When the reaction Si-N + H2O → Si-OH + H-N of one molecule with one Si-N bond in amorphous phase of Si4O5N2 (site-averaged over 3 representative bonds) is calculated with rev-vdW-DF2 on r2SCAN+rVV10 geometries (remark: barely checked against measurements; a learned potential made the glass; probably about 0.2 eV too low, to judge by coupled cluster on molecules; at some sites the attacked bond doesn't fully break; at some sites a higher saddle may lie on the way), the barrier height ΔE‡ relative to the infinitely separated molecule and glass is 1.41 eV.
When the reaction MoCl5 → MoCl4* + Cl* at a full inhibitor layer of 1,3-dimethylimidazol-2-ylidene (bound by IMe → C5H7N2* + ½ H2; 3.4 per nm²), less one molecule per cell, on clean (110) facet of W (A = 1.48 nm² per cell) is calculated with rev-vdW-DF2//r2SCAN+rVV10 (remark: not checked against measurements; an unconfirmed saddle), the ΔE‡ relative to the separated reactants is -4.95 eV and the change in transition-state energy on inhibition, inhibited minus uninhibited, most favourable site on each surface is 1.19 eV.
When the reaction Mo(cht)(CO)3 → Mo(cht)(CO)2* + CO (Mo(cht)(CO)3 = tricarbonyl(cycloheptatriene)molybdenum) at a full inhibitor layer of ethanol (bound by EtOH + OH* → C2H5O* + H2O; 5.4 per nm²) on a-Al2O3 (7.2 OH/nm²) (A = 1.11 nm² per cell) is calculated with HSE06-D3(BJ)//r2SCAN+rVV10 (remark: not checked against measurements; from a constrained structure, not a true saddle; one patch of a glass that a learned potential made; the slab has a lower form), the ΔE‡ relative to the separated reactants is 4.72 eV, the ΔE‡ (from the adsorbed state) is 5.38 eV and the change in transition-state energy on inhibition, inhibited minus uninhibited, most favourable site on each surface is 4.45 eV.
When the reaction N-H* + MoCl5 → N-MoCl4* + HCl at a full inhibitor layer of benzotriazole (bound by benzotriazole + NH2* → C6H4N3* + NH3; 3.4 per nm²) on amorphous Si3N4 with 4.3 NH2 and 4.3 NH per 100 Å² of surface (A = 1.16 nm² per cell) is calculated with r2SCAN+rVV10 (remark: not checked against measurements; a higher saddle may lie on the way; an unconfirmed saddle; its edge-sharing tetrahedra may be unusually reactive; one patch of a glass that a learned potential made; the slab has a lower form), the ΔE‡ relative to the separated reactants is 1.87 eV, the ΔE‡ (from the adsorbed state) is 2.58 eV and the change in transition-state energy on inhibition, inhibited minus uninhibited, most favourable site on each surface is 2.86 eV.
We ran optB88-vdW//r2SCAN+rVV10 on the reaction Hf(NMe2)4 → C8H23HfN4* + H* (by C-H scission; Hf(NMe2)4 = tetrakis(dimethylamido)hafnium) at a full inhibitor layer of acetic acid (bound by AcOH → C2H3O2* + ½ H2; 6.8 per nm²) on clean (0001) facet of Co (A = 1.47 nm² per cell) (remark: not checked against measurements; the inhibitors move aside, over an unknown barrier) and found that its ΔE‡ relative to the separated reactants is 1.07 eV and its ΔE‡ (from the adsorbed state) is 1.89 eV.
When the reaction HfCp(NMe2)3 → C11H22HfN3* + H* (by C-H scission; HfCp(NMe2)3 = (cyclopentadienyl)tris(dimethylamido)hafnium) at a full inhibitor layer of acetic acid (bound by AcOH → C2H3O2* + ½ H2; 7.6 per nm²) on clean (0001) facet of Ru (A = 1.57 nm² per cell) is calculated with rev-vdW-DF2//r2SCAN+rVV10 (remark: not checked against measurements; from a constrained structure, not a true saddle; the inhibitors move aside, over an unknown barrier), the ΔE‡ relative to the separated reactants is 4.26 eV, the ΔE‡ (from the adsorbed state) is 4.75 eV and the change in transition-state energy on inhibition, inhibited minus uninhibited, most favourable site on each surface is 6.59 eV.
We ran rev-vdW-DF2//r2SCAN+rVV10 on the reaction [C2H3O2]* + Ru(cymene)(chd) → [C2H3O2]Ru(cymene)* + chd (Ru(cymene)(chd) = (1,3-cyclohexadiene)(p-cymene)ruthenium) at a full inhibitor layer of acetic acid (bound by AcOH + OH* → C2H3O2* + H2O; 0.7 per nm²) on methyl-functionalized amorphous SiO2 (model of SiOCH) with 2.8 Si-CH3/nm² and 1.4 OH/nm² (A = 1.45 nm² per cell) (remark: not checked against measurements; from a constrained structure, not a true saddle; one patch of a glass that a learned potential made; the constraint may raise the top; the slab may have a lower form; the true top may be higher) and found that its ΔE‡ relative to the separated reactants is 2.45 eV and its ΔE‡ (from the adsorbed state) is 3.14 eV.
We ran rev-vdW-DF2 on r2SCAN+rVV10 geometries on the reaction Si-F + H2O → Si-OH + HF of one molecule with one Si-F bond in fluorosilicate glass (SiOF) with 7% F (modelled as Si36F8O68) (at one 1.58 Å bond picked as typical, with the attacked Si bonded to F at 1.58, O at 1.60, O at 1.61 and O at 1.61 Å, and the leaving F to 1 Si) (remark: barely checked against measurements; the glass is a bond-switching model; probably about 0.2 eV too low, to judge by coupled cluster on molecules) and found that its barrier height ΔE‡ relative to the infinitely separated molecule and glass is 0.83 eV and its barrier to reaction from the molecule's energetically most favourable state beside the bond is 0.70 eV.
We ran r2SCAN+rVV10 on the reaction O-H* + Hf(NMe2)4 → O-Hf(NMe2)3* + HNMe2 (Hf(NMe2)4 = tetrakis(dimethylamido)hafnium) at a full inhibitor layer of trimethoxy(propyl)silane (bound by Si(nPr)(OMe)3 + H* → SiC5H13O2* + CH4O; 2.0 per nm²) on amorphous WO3 surface bearing 4.1 OH groups per square nanometer, a model of the native oxide on W metal (A = 1.46 nm² per cell) (remark: not checked against measurements; from a constrained structure, not a true saddle; one patch of a glass that a learned potential made) and found that its ΔE‡ relative to the separated reactants is 0.38 eV and its change in transition-state energy on inhibition, inhibited minus uninhibited, most favourable site on each surface is 1.78 eV.
We ran r2SCAN+rVV10 on the reaction [C5H4N]* + Ru(dmbd)(CO)3 → [C5H4N]Ru(dmbd)(CO)2* + CO (Ru(dmbd)(CO)3 = tricarbonyl(2,3-dimethylbutadiene)ruthenium) at a full inhibitor layer of pyridine (bound by pyridine → C5H4N* + ½ H2; 4.7 per nm²) on clean (111) facet of Cu (A = 1.48 nm² per cell) (remark: not checked against measurements; from a constrained structure, not a true saddle) and found that its ΔE‡ relative to the separated reactants is 2.59 eV and its ΔE‡ (from the adsorbed state) is 3.11 eV.
When the reaction O-H* + MoO2Cl2 → O-MoO2Cl* + HCl on hydroxylated m-ZrO2(-111) surface (4.5 bridging OH/nm²) (A = 1.33 nm² per cell) is calculated with r2SCAN+rVV10 (remark: this method missed its lab check on barriers; a higher saddle may lie on the way; the saddle covers only part of the step), the ΔE‡ relative to the separated reactants is -2.17 eV.
We ran rev-vdW-DF2//r2SCAN+rVV10 on the reaction [C4H9N]H* + Ru(EtCp)2 → [C4H9N]Ru(EtCp)* + EtCpH (Ru(EtCp)2 = bis(ethylcyclopentadienyl)ruthenium) at a full inhibitor layer of butylamine (bound by BuNH2 → C4H10N* + ½ H2; 5.6 per nm²), less one molecule per cell, on clean TiN(100) surface (A = 1.78 nm² per cell) (remark: not checked against measurements; a lower path may exist; from a constrained structure, not a true saddle) and found that its ΔE‡ relative to the separated reactants is 5.73 eV and its ΔE‡ (from the adsorbed state) is 6.51 eV.